First-principles data

Calculations on the band of the umbrella of SiH3 bonded to Ge (one mode per cell) at the reacting site before the step SiH3* → SiH* + H2(g) (at two bonded surface atoms (Ge-SiH3 and Ge-H)) on otherwise H-terminated Si(110) (1.3 nm² surface cell) with r2SCAN+rVV10 yield a wave number (harmonic) of 864 cm^-1 and a vibrational wavenumber in the harmonic approximation with hydrogen exchanged for deuterium of 638 cm^-1.